Relaxed structures from a DFT study of N on As's site next to a vacancy of Ga in GaAs (F-43m)

They can include metastable forms and reference structures, such as a clean host or a free molecule. Learned potentials proposed many of the starting structures, and made any amorphous part.

A periodic cell (As127Ga127N, charge -3), relaxed in HSE06:
255
Lattice="-11.367 11.367 11.367 11.367 -11.367 11.367 11.367 11.367 -11.367" pbc="T T T"
As 12.79 7.102 -7.104
As 9.944 9.944 -7.107
As 7.102 12.79 -7.104
Ga 11.366 5.683 -5.68
Ga 8.521 8.521 -5.684
Ga 5.683 11.366 -5.68
Ga 11.365 11.365 -5.682
As 9.942 7.101 -4.256
As 7.101 9.942 -4.256
As 12.791 4.274 -4.248
As 4.274 12.791 -4.248
Ga 11.361 2.843 -2.842
Ga 17.064 2.85 -2.835
Ga 8.506 5.67 -2.849
Ga 14.203 5.711 -2.811
Ga 5.67 8.506 -2.849
Ga 11.361 8.528 -2.825
Ga 2.843 11.361 -2.842
Ga 8.529 11.361 -2.825
Ga 5.711 14.203 -2.811
Ga 2.85 17.063 -2.835
As 12.787 1.423 -1.419
As 4.24 4.24 -1.445
As 9.941 4.264 -1.422
As 15.627 4.272 -1.412
As 7.098 7.097 -1.424
As 12.79 7.146 -1.375
As 4.265 9.941 -1.422
As 9.949 9.948 -1.402
As 1.423 12.786 -1.419
As 7.146 12.79 -1.375
As 4.272 15.627 -1.412
Ga 11.363 -0.001 0
Ga 17.061 0.013 -0.011
Ga 2.809 2.809 -0.034
Ga 8.494 2.836 -0.028
Ga 14.203 2.852 0.008
Ga 5.665 5.665 -0.023
Ga 11.353 5.699 0.012
Ga 2.836 8.493 -0.028
Ga 8.518 8.518 0.013
Ga -0.001 11.363 0
Ga 5.699 11.352 0.012
Ga 2.852 14.203 0.008
Ga 0.013 17.061 -0.011
Ga 11.365 11.365 0.05
As 12.786 -1.423 1.422
As 4.255 1.416 1.409
As 9.931 1.424 1.409
As 15.629 1.423 1.421
As 1.416 4.255 1.409
As 7.095 4.26 1.411
As 12.783 4.274 1.428
As 4.26 7.095 1.411
As 9.954 7.121 1.435
As 1.424 9.93 1.409
As 7.121 9.953 1.435
As -1.423 12.786 1.422
As 4.274 12.783 1.428
As 1.423 15.629 1.421
Ga 17.058 -2.836 2.834
Ga 2.844 -0.012 2.833
Ga 8.525 -0.006 2.84
Ga 14.207 0.003 2.843
Ga 19.894 0.006 2.833
Ga -0.012 2.844 2.833
Ga 5.675 2.836 2.831
Ga 11.355 2.85 2.839
Ga 17.042 2.852 2.847
Ga 2.836 5.675 2.831
Ga 8.518 5.697 2.833
Ga -0.006 8.524 2.84
Ga 5.697 8.518 2.833
Ga 2.85 11.355 2.839
Ga 0.003 14.207 2.843
Ga 2.852 17.042 2.847
Ga -2.835 17.057 2.834
Ga 0.007 19.894 2.833
Ga 14.176 5.717 2.874
Ga 11.268 8.612 2.932
Ga 8.612 11.268 2.932
Ga 5.717 14.176 2.874
As 4.274 -1.436 4.259
As 9.946 -1.428 4.264
As 15.628 -1.423 4.264
As 1.418 1.418 4.257
As 7.102 1.42 4.26
As 12.785 1.426 4.265
As -1.436 4.274 4.259
As 4.262 4.262 4.26
As 9.945 4.274 4.262
As 15.622 4.274 4.267
As 1.42 7.102 4.26
As 7.117 7.117 4.268
As 12.775 7.15 4.275
As -1.427 9.946 4.264
As 4.274 9.945 4.262
As 1.426 12.785 4.265
As 7.15 12.775 4.275
As -1.423 15.628 4.264
As 4.274 15.622 4.267
As 10.108 10.108 4.444
Ga 8.602 8.602 5.604
Ga 5.699 -5.696 5.697
Ga 8.529 -2.859 5.689
Ga 14.2 -2.858 5.674
Ga 2.843 -2.843 5.689
Ga 5.683 -0.004 5.684
Ga 11.365 -0.002 5.685
Ga -2.842 2.843 5.689
Ga 2.84 2.84 5.68
Ga 8.527 2.85 5.676
Ga 14.211 2.85 5.695
Ga -5.696 5.699 5.697
Ga -0.004 5.683 5.684
Ga 5.694 5.694 5.67
Ga 11.366 5.721 5.684
Ga -2.859 8.528 5.689
Ga 2.85 8.527 5.676
Ga -0.002 11.365 5.685
Ga 5.721 11.366 5.684
Ga -2.858 14.2 5.674
Ga 2.85 14.211 5.695
Ga 14.119 8.612 5.782
Ga 8.612 14.119 5.782
As 12.607 10.108 6.942
As 10.108 12.606 6.942
As 4.264 -4.262 7.109
As 9.949 -4.282 7.101
As 15.617 -4.285 7.094
As 1.419 -1.421 7.11
As 7.101 -1.428 7.108
As 12.786 -1.428 7.104
As -1.421 1.419 7.11
As 4.261 1.419 7.106
As 9.944 1.423 7.106
As -4.262 4.264 7.109
As 1.419 4.261 7.106
As 7.11 4.27 7.1
As 12.788 4.274 7.105
As -1.427 7.101 7.108
As 4.27 7.11 7.1
As 9.95 7.138 7.1
As -4.282 9.948 7.102
As 1.423 9.944 7.106
As 7.138 9.95 7.1
As -1.427 12.786 7.104
As 4.274 12.788 7.105
As -4.284 15.616 7.094
Ga 14.175 -5.777 8.44
Ga 11.445 8.602 8.448
Ga 8.602 11.445 8.448
Ga -5.777 14.175 8.44
Ga 8.518 -5.697 8.532
Ga 11.361 -2.859 8.521
Ga 5.67 -2.835 8.544
Ga 2.833 0.009 8.541
Ga 8.521 0 8.529
Ga 0.009 2.833 8.541
Ga 5.691 2.849 8.518
Ga 11.374 2.85 8.523
Ga -2.835 5.67 8.544
Ga 2.849 5.69 8.518
Ga 8.548 5.71 8.502
Ga -5.697 8.517 8.532
Ga 0.001 8.521 8.529
Ga 5.71 8.547 8.502
Ga -2.859 11.361 8.521
Ga 2.85 11.373 8.523
As 9.953 -7.119 9.929
As 12.79 -4.309 9.904
As 9.942 -1.428 9.949
As 4.272 4.271 9.935
As 9.95 4.27 9.94
As 7.115 7.114 9.935
As 12.781 7.117 9.932
As -1.428 9.942 9.948
As 4.27 9.949 9.94
As 9.95 9.95 9.912
As -7.118 9.953 9.929
As -4.309 12.79 9.904
As 7.117 12.781 9.933
As 7.098 -4.26 9.952
As 4.25 -1.411 9.967
As 1.423 1.422 9.97
As 7.098 1.422 9.952
As -1.411 4.25 9.967
As -4.259 7.097 9.952
As 1.422 7.098 9.952
Ga 8.548 8.547 11.34
Ga 8.518 -8.517 11.353
Ga 5.665 -5.661 11.385
Ga 11.353 -5.696 11.351
Ga 8.506 -2.835 11.38
Ga 5.658 0.022 11.392
Ga 8.532 2.849 11.359
Ga 2.862 2.862 11.381
Ga -5.661 5.665 11.385
Ga 0.023 5.658 11.392
Ga 5.697 5.697 11.353
Ga -8.517 8.518 11.353
Ga -2.835 8.506 11.38
Ga 2.849 8.531 11.359
Ga -5.696 11.353 11.351
Ga 2.809 -2.757 11.46
Ga -2.757 2.808 11.46
As 9.945 -9.946 12.775
As 7.095 -7.095 12.79
As 9.941 -4.262 12.785
As 4.24 -4.24 12.81
As 7.083 -1.411 12.8
As 4.236 1.424 12.814
As -4.24 4.24 12.81
As 1.424 4.235 12.814
As 7.114 4.271 12.778
As -7.095 7.095 12.79
As -1.411 7.082 12.8
As 4.272 7.114 12.778
As 9.95 7.11 12.78
As -9.946 9.945 12.775
As -4.262 9.94 12.785
As 7.11 9.949 12.78
As 1.405 -1.327 12.917
As -1.327 1.406 12.917
Ga 8.494 -5.656 14.214
Ga 5.59 -2.757 14.242
Ga 8.509 0.009 14.217
Ga 5.669 2.862 14.188
Ga -2.757 5.59 14.241
Ga 2.862 5.669 14.188
Ga -5.656 8.494 14.214
Ga 0.009 8.509 14.217
Ga 2.634 0.32 14.416
Ga 0.32 2.634 14.416
N 1.708 1.708 15.342
As 7.058 -4.221 15.627
As 4.133 -1.327 15.644
As 7.08 1.422 15.627
As -1.327 4.133 15.644
As 4.236 4.235 15.626
As -4.221 7.058 15.627
As 1.423 7.08 15.627
As 7.098 7.098 15.628
Ga 2.634 2.634 16.729
Ga 5.658 5.658 17.027
Ga 5.633 -0.002 17.051
Ga -0.002 5.633 17.051
As 4.133 1.405 18.377
As 1.405 4.133 18.377
As 4.248 -4.247 18.464
As -4.246 4.248 18.463
Ga 2.752 -0.099 19.805
Ga -0.099 2.751 19.805
As 1.408 1.408 21.267
Ga -0.001 -0.001 22.696

A periodic cell (As127Ga127N, charge -1, net moment 2 μB), relaxed in DD-r2SCAN (8.6% exact exchange):
255
Lattice="-11.3152 11.3152 11.3152 11.3152 -11.3152 11.3152 11.3152 11.3152 -11.3152" pbc="T T T"
Ga 11.32 8.489 -8.487
Ga 8.488 11.32 -8.487
As 12.732 7.071 -7.07
As 9.9 9.9 -7.071
As 7.071 12.732 -7.07
Ga 11.314 5.658 -5.654
Ga 8.482 8.483 -5.657
Ga 5.657 11.314 -5.654
As 12.733 4.257 -4.229
As 9.898 7.071 -4.238
As 7.07 9.899 -4.238
As 4.257 12.733 -4.229
Ga 11.312 2.836 -2.825
Ga 16.984 2.831 -2.833
Ga 8.474 5.651 -2.832
Ga 14.143 5.682 -2.805
Ga 5.65 8.475 -2.832
Ga 11.313 8.489 -2.819
Ga 2.836 11.313 -2.825
Ga 8.489 11.314 -2.819
Ga 5.682 14.144 -2.805
Ga 2.831 16.984 -2.833
As 12.727 1.417 -1.413
As 4.23 4.23 -1.436
As 15.562 4.25 -1.412
As 9.898 4.256 -1.407
As 7.072 7.073 -1.412
As 12.737 7.114 -1.374
As 4.256 9.899 -1.407
As 9.906 9.907 -1.404
As 1.417 12.728 -1.413
As 7.114 12.737 -1.374
As 4.249 15.563 -1.412
Ga 11.311 -0.001 0
Ga 2.82 2.82 -0.014
Ga 8.462 2.828 -0.024
Ga 14.144 2.834 0
Ga 5.649 5.65 -0.017
Ga 11.314 5.682 0.017
Ga 2.828 8.462 -0.024
Ga 8.491 8.491 0.01
Ga -0.001 11.312 0
Ga 5.682 11.315 0.017
Ga 2.833 14.145 0
As 12.726 -1.415 1.416
As 18.388 -1.41 1.417
As 4.241 1.414 1.408
As 9.886 1.418 1.401
As 15.56 1.417 1.413
As 1.413 4.242 1.408
As 7.069 4.248 1.408
As 12.728 4.25 1.416
As 4.247 7.07 1.408
As 9.911 7.108 1.444
As 1.417 9.887 1.401
As 7.107 9.912 1.445
As -1.415 12.726 1.416
As 4.249 12.729 1.416
As 1.416 15.56 1.413
As -1.411 18.388 1.417
Ga 16.975 -2.825 2.829
Ga 2.835 -0.006 2.827
Ga 8.482 -0.002 2.821
Ga 14.144 -0.001 2.828
Ga -0.007 2.835 2.827
Ga 5.658 2.829 2.824
Ga 11.309 2.831 2.823
Ga 16.973 2.834 2.828
Ga 2.829 5.658 2.824
Ga 8.49 5.669 2.826
Ga 14.135 5.671 2.838
Ga -0.003 8.482 2.821
Ga 5.669 8.49 2.827
Ga 2.83 11.309 2.823
Ga -0.001 14.145 2.828
Ga 5.671 14.135 2.838
Ga -2.825 16.975 2.829
Ga 2.833 16.973 2.828
Ga 11.307 8.562 2.893
Ga 8.562 11.307 2.893
As 4.257 -1.428 4.24
As 9.899 -1.417 4.24
As 15.556 -1.415 4.247
As 1.414 1.415 4.241
As 7.071 1.412 4.241
As 12.729 1.417 4.243
As 4.245 4.245 4.241
As 9.901 4.247 4.241
As 15.556 4.25 4.244
As -1.429 4.257 4.24
As 1.412 7.071 4.241
As 7.08 7.08 4.246
As 12.724 7.087 4.249
As -1.418 9.899 4.24
As 4.246 9.902 4.241
As 1.417 12.73 4.243
As 7.087 12.724 4.249
As -1.415 15.557 4.247
As 4.249 15.557 4.244
As 9.975 9.976 4.389
Ga 2.836 -2.833 5.66
Ga 8.489 -2.838 5.659
Ga 14.136 -2.84 5.651
Ga 0 0 5.659
Ga 5.657 -0.003 5.659
Ga 11.315 -0.002 5.658
Ga -2.833 2.836 5.66
Ga 2.829 2.829 5.658
Ga 8.488 2.83 5.653
Ga 14.15 2.831 5.664
Ga -0.004 5.658 5.659
Ga 5.663 5.663 5.657
Ga 11.312 5.671 5.66
Ga -2.839 8.489 5.659
Ga 2.829 8.489 5.653
Ga 8.511 8.512 5.656
Ga -0.002 11.315 5.658
Ga 5.67 11.313 5.66
Ga -2.841 14.137 5.651
Ga 2.83 14.15 5.664
As 12.584 9.975 6.997
As 9.974 12.585 6.998
As 4.256 -4.25 7.074
As 9.906 -4.253 7.066
As 15.551 -4.258 7.063
As 1.417 -1.416 7.075
As 7.07 -1.419 7.074
As 12.732 -1.417 7.074
As -1.417 1.417 7.075
As 4.241 1.411 7.072
As 9.9 1.414 7.073
As 1.41 4.241 7.072
As 7.073 4.241 7.068
As 12.731 4.247 7.071
As -4.251 4.256 7.074
As -1.42 7.071 7.074
As 4.24 7.073 7.068
As 9.891 7.066 7.082
As -4.253 9.907 7.066
As 1.413 9.9 7.073
As 7.066 9.891 7.082
As -1.418 12.733 7.074
As 4.246 12.732 7.071
As -4.259 15.552 7.063
Ga 14.124 -5.734 8.409
Ga -5.734 14.125 8.409
Ga 8.491 -5.667 8.482
Ga 5.65 -2.825 8.498
Ga 11.313 -2.838 8.484
Ga 2.821 0.007 8.498
Ga 8.482 0 8.49
Ga 0.006 2.822 8.498
Ga 5.66 2.829 8.483
Ga 11.32 2.83 8.484
Ga -2.826 5.651 8.498
Ga 2.828 5.66 8.483
Ga 8.486 5.654 8.487
Ga -5.667 8.491 8.482
Ga -0.001 8.483 8.49
Ga 5.654 8.486 8.487
Ga 11.316 8.512 8.461
Ga -2.839 11.314 8.484
Ga 2.829 11.32 8.484
Ga 8.511 11.316 8.461
As 9.911 -7.102 9.865
As 12.737 -4.283 9.859
As 7.072 -4.245 9.9
As 4.236 -1.405 9.916
As 9.898 -1.419 9.902
As 1.418 1.418 9.92
As 7.066 1.414 9.906
As -1.406 4.237 9.916
As 9.904 4.241 9.9
As 4.251 4.252 9.887
As -4.246 7.073 9.9
As 1.414 7.067 9.906
As 7.073 7.074 9.899
As 12.727 7.08 9.893
As -7.102 9.912 9.865
As -1.42 9.899 9.902
As 4.24 9.905 9.9
As 9.891 9.891 9.907
As -4.284 12.737 9.858
As 7.08 12.727 9.893
Ga 8.49 -8.484 11.304
Ga 11.314 -5.675 11.291
Ga 5.649 -5.64 11.323
Ga 8.474 -2.825 11.322
Ga -0.001 0 11.348
Ga 5.637 0.019 11.335
Ga 8.49 2.829 11.313
Ga 2.851 2.851 11.321
Ga -5.641 5.65 11.323
Ga 0.018 5.638 11.335
Ga 5.662 5.663 11.31
Ga 11.315 5.663 11.31
Ga -8.484 8.491 11.304
Ga -2.826 8.475 11.322
Ga 2.828 8.49 11.313
Ga 8.486 8.486 11.319
Ga -5.675 11.315 11.291
Ga 5.662 11.316 11.31
Ga 11.312 11.313 11.302
Ga 2.809 -2.751 11.392
Ga -2.752 2.809 11.392
As 9.901 -9.898 12.726
As 7.069 -7.065 12.725
As 9.898 -4.25 12.717
As 4.23 -4.222 12.743
As 7.057 -1.405 12.736
As 4.225 1.427 12.747
As -4.222 4.23 12.743
As 1.426 4.226 12.747
As 7.085 4.252 12.721
As -7.066 7.07 12.725
As -1.406 7.057 12.736
As 4.251 7.086 12.721
As -9.899 9.902 12.726
As -4.251 9.899 12.717
As 1.422 -1.302 12.841
As -1.302 1.422 12.841
Ga 8.462 -5.633 14.145
Ga 5.652 2.851 14.122
Ga 2.851 5.652 14.122
Ga -5.634 8.462 14.145
Ga 5.581 -2.751 14.164
Ga 8.474 0.007 14.151
Ga -2.752 5.581 14.164
Ga 0.006 8.475 14.151
Ga 2.639 0.338 14.334
Ga 0.338 2.639 14.334
N 1.686 1.687 15.286
As 4.225 4.226 15.546
As 7.031 -4.201 15.551
As 4.131 -1.302 15.551
As 7.053 1.418 15.555
As -1.302 4.132 15.551
As -4.201 7.032 15.551
As 1.418 7.053 15.555
As 7.066 7.067 15.559
Ga 2.639 2.639 16.635
Ga 5.64 -5.633 16.973
Ga 2.765 -2.753 16.981
Ga 5.625 0 16.973
Ga -2.754 2.765 16.981
Ga -5.634 5.641 16.973
Ga -0.001 5.625 16.973
Ga 5.637 5.638 16.954
As 4.131 1.422 18.275
As 1.422 4.132 18.275
As 4.213 -4.208 18.377
As -4.208 4.214 18.377
Ga 2.765 -0.008 19.726
Ga -0.008 2.765 19.726
As 1.409 1.409 21.201

A periodic cell (As127Ga127N, charge -2, net moment 1 μB), relaxed in DD-r2SCAN (8.6% exact exchange):
255
Lattice="-11.3152 11.3152 11.3152 11.3152 -11.3152 11.3152 11.3152 11.3152 -11.3152" pbc="T T T"
Ga 11.32 8.485 -8.487
As 12.734 7.068 -7.07
As 9.899 9.9 -7.072
As 7.071 12.733 -7.071
Ga 11.314 5.656 -5.653
Ga 8.481 8.482 -5.658
Ga 5.658 11.314 -5.655
As 12.735 4.255 -4.231
As 9.897 7.07 -4.239
As 7.07 9.899 -4.238
As 4.256 12.732 -4.228
Ga 11.312 2.83 -2.832
Ga 16.99 2.838 -2.828
Ga 8.47 5.649 -2.836
Ga 14.142 5.684 -2.803
Ga 5.645 8.473 -2.835
Ga 11.31 8.49 -2.816
Ga 2.835 11.31 -2.824
Ga 8.49 11.313 -2.816
Ga 5.683 14.14 -2.801
As 12.729 1.416 -1.418
As 4.223 4.231 -1.435
As 9.896 4.244 -1.42
As 15.56 4.251 -1.412
As 7.066 7.07 -1.419
As 12.734 7.112 -1.376
As 4.255 9.9 -1.407
As 9.904 9.906 -1.402
As 1.419 12.727 -1.41
As 7.114 12.736 -1.371
As 4.25 15.562 -1.409
Ga 11.313 0.001 -0.003
Ga 16.984 0.011 -0.013
Ga 2.809 2.818 -0.015
Ga 8.458 2.827 -0.028
Ga 14.143 2.835 -0.001
Ga 5.644 5.647 -0.02
Ga 11.306 5.669 0.002
Ga 2.827 8.461 -0.026
Ga 8.481 8.484 0.008
Ga -0.001 11.311 0.002
Ga 5.687 11.305 0.022
Ga 2.841 14.139 0.008
Ga 0 16.973 0
As 1.414 -1.413 1.413
As 12.728 -1.414 1.412
As 18.387 -1.408 1.414
As 4.237 1.415 1.409
As 9.886 1.418 1.399
As 15.56 1.416 1.411
As 1.41 4.247 1.411
As 7.064 4.243 1.404
As 12.726 4.247 1.411
As 4.245 7.069 1.407
As 9.905 7.081 1.414
As 1.42 9.889 1.403
As 7.112 9.913 1.445
As -1.417 12.727 1.417
As 4.261 12.728 1.423
As 1.419 15.557 1.416
As -1.414 18.39 1.414
Ga 16.975 -2.822 2.825
Ga 2.834 -0.007 2.827
Ga 8.483 -0.002 2.823
Ga 14.144 0.002 2.826
Ga 19.805 0.006 2.824
Ga -0.01 2.835 2.823
Ga 5.654 2.829 2.822
Ga 11.305 2.835 2.823
Ga 16.969 2.836 2.829
Ga 2.828 5.659 2.823
Ga 8.481 5.671 2.818
Ga 14.124 5.672 2.839
Ga -0.004 8.49 2.827
Ga 5.675 8.486 2.82
Ga 2.839 11.307 2.826
Ga 0 14.142 2.831
Ga -2.828 16.976 2.827
Ga 2.841 16.965 2.834
Ga 11.222 8.56 2.884
Ga 8.604 11.235 2.932
Ga 5.7 14.114 2.859
As 4.256 -1.429 4.241
As 9.899 -1.418 4.24
As 15.555 -1.414 4.245
As 1.412 1.415 4.24
As 7.071 1.414 4.241
As 12.727 1.418 4.242
As 4.244 4.247 4.242
As 15.552 4.249 4.243
As -1.429 4.259 4.24
As 9.899 4.252 4.239
As 1.414 7.075 4.242
As 7.086 7.085 4.246
As 12.702 7.089 4.223
As -1.42 9.904 4.244
As 4.257 9.903 4.241
As 1.421 12.729 4.244
As 4.261 15.55 4.245
As -1.417 15.556 4.246
As 7.129 12.712 4.261
As 10.097 10.025 4.431
Ga 14.134 -2.84 5.648
Ga 5.669 5.671 5.647
Ga 14.088 8.531 5.635
Ga 8.555 8.56 5.581
Ga -2.845 14.136 5.649
Ga 2.835 -2.833 5.663
Ga 8.49 -2.841 5.66
Ga -0.001 0 5.659
Ga 5.658 -0.002 5.659
Ga 11.314 -0.001 5.658
Ga -2.832 2.835 5.66
Ga 2.828 2.831 5.655
Ga 8.489 2.834 5.652
Ga 14.149 2.83 5.665
Ga -0.003 5.661 5.657
Ga 11.316 5.677 5.659
Ga -2.842 8.49 5.659
Ga 2.838 8.493 5.65
Ga -0.001 11.315 5.658
Ga 5.694 11.314 5.659
Ga 2.839 14.148 5.666
As 9.904 -4.256 7.067
As 15.546 -4.258 7.062
As 4.255 -4.25 7.073
As 1.415 -1.416 7.075
As 7.07 -1.419 7.074
As 12.73 -1.417 7.074
As -1.416 1.418 7.076
As 4.24 1.412 7.071
As 9.899 1.415 7.074
As 1.413 4.246 7.072
As 7.072 4.244 7.066
As 12.729 4.245 7.071
As -4.249 4.253 7.075
As -1.421 7.072 7.075
As 4.252 7.081 7.067
As 9.877 7.076 7.058
As -4.258 9.906 7.066
As 1.418 9.902 7.072
As 7.107 9.905 7.068
As 12.666 9.904 7.069
As -1.42 12.729 7.069
As 4.257 12.732 7.07
As -4.263 15.552 7.059
Ga 14.114 -5.738 8.405
Ga 8.555 11.392 8.413
Ga -5.74 14.128 8.409
Ga 8.481 -5.665 8.489
Ga 5.645 -2.822 8.5
Ga 11.31 -2.841 8.483
Ga 2.819 0.01 8.498
Ga 8.481 0 8.491
Ga 0.007 2.825 8.498
Ga 5.659 2.832 8.48
Ga 11.32 2.83 8.488
Ga -2.825 5.649 8.5
Ga 2.836 5.668 8.478
Ga 8.49 5.663 8.476
Ga 14.143 5.665 8.484
Ga -5.672 8.491 8.482
Ga 0.001 8.485 8.488
Ga 5.683 8.508 8.465
Ga 11.277 8.494 8.479
Ga -2.842 11.314 8.483
Ga 2.838 11.323 8.48
As 12.702 -9.88 9.884
As 9.905 -7.072 9.892
As 12.734 -4.282 9.861
As 7.066 -4.238 9.903
As 4.231 -1.404 9.916
As 9.897 -1.418 9.903
As 1.415 1.42 9.919
As 7.064 1.415 9.906
As -1.407 4.235 9.919
As 9.902 4.243 9.898
As 4.25 4.254 9.887
As -4.249 7.072 9.901
As 1.416 7.069 9.904
As 7.077 7.079 9.894
As 12.723 7.077 9.896
As -7.1 9.913 9.875
As -1.421 9.898 9.901
As 4.252 9.906 9.892
As 9.877 9.915 9.897
As -4.288 12.736 9.857
As 7.086 12.727 9.888
Ga 8.481 -8.475 11.302
Ga 11.306 -5.66 11.304
Ga 5.644 -5.637 11.326
Ga 8.47 -2.821 11.324
Ga 5.63 0.021 11.335
Ga 8.488 2.831 11.312
Ga 2.845 2.854 11.321
Ga -5.637 5.643 11.33
Ga 0.02 5.638 11.335
Ga 5.665 5.669 11.305
Ga -8.487 8.489 11.308
Ga -2.825 8.473 11.323
Ga 2.836 8.495 11.305
Ga 8.489 8.497 11.31
Ga -5.673 11.314 11.298
Ga 2.798 -2.747 11.396
Ga 0 0 11.354
Ga -2.746 2.799 11.402
As 9.899 -9.896 12.721
As 7.064 -7.062 12.73
As 4.223 -4.222 12.742
As 9.896 -4.237 12.729
As 7.052 -1.402 12.736
As 4.215 1.424 12.748
As -4.218 4.225 12.748
As 7.08 4.252 12.721
As -7.065 7.067 12.727
As -1.407 7.054 12.738
As 4.25 7.086 12.719
As -4.249 9.898 12.72
As 1.402 -1.321 12.845
As 1.418 4.222 12.751
As -1.312 1.404 12.851
Ga 8.458 -5.63 14.146
Ga 5.64 2.851 14.122
Ga 2.845 5.652 14.119
Ga -5.632 8.459 14.148
Ga 0.007 8.475 14.148
Ga 5.575 -2.752 14.16
Ga 8.47 0.009 14.152
Ga -2.746 5.571 14.174
Ga 2.615 0.33 14.329
Ga 0.318 2.632 14.341
N 1.686 1.693 15.28
As 4.127 -1.301 15.545
As 4.215 4.225 15.549
As 7.027 -4.199 15.552
As 7.045 1.418 15.555
As -1.312 4.122 15.569
As -4.201 7.029 15.553
As 1.415 7.054 15.553
As 7.064 7.067 15.558
Ga 2.615 2.644 16.643
Ga 5.642 -5.64 16.974
Ga 5.615 -0.002 16.975
Ga -5.628 5.636 16.984
Ga 0 5.619 16.973
Ga 5.63 5.638 16.952
Ga -2.711 2.725 17.054
As -1.218 1.226 18.263
As 4.127 1.428 18.274
As 1.402 4.128 18.294
As 4.215 -4.217 18.375
As -4.203 4.212 18.375
Ga -0.094 2.773 19.728
Ga 2.772 0.023 19.757
Ga 0 -0.001 22.611
